HgZnTe2 in Pmn21 by PET-OMAD-S (machine-learned potential) (remark: doubtful: it includes the strain energy of another functional's geometry) => energy of formation -0.10 eV/atom
TiHfSe₂Te₂, atomically thin sheet by DFT (PBE) => energy of formation -0.99 eV/atom
Cu₂HgCa₃O₆ in P2/m by PBE+D3(BJ) (remark: doubtful: it includes the strain energy of another functional's geometry) => energy of formation -1.71 eV/atom
Cd₂SSe in R-3m by r2SCAN meta-GGA => energy of formation -0.67 eV/atom